Simulation summary

We ran SevenNet-l3i5 (machine-learned potential) on Ti₃ZrO₈ (Cm, #8) and found that its ΔE_mix vs. C2/m TiO₂ and C2/m ZrO₂ is 14.66 meV atom⁻¹.